| crystal | symmetry | case | functional | CBM depth below vacuum [eV] |
|---|---|---|---|---|
| SrCuScTe2S(001) | Cmcm | terminated by half a layer of SrCuS over Te, from the bulk band edges | r²SCAN | 3.51 |
| Ba2P2TeO9 | P-1 | (001) surface, ending in O over Ba, from the bulk band edges | HSE | 1.95 |
| TiFeRhAl(111) | F-43m | terminated by Fe over Al, from the bulk band edges | r²SCAN | 3.66 |
| ZnP2O6(100) | Cc | terminated by half a layer of O over O and 2 P, from the bulk band edges | r²SCAN | 4.98 |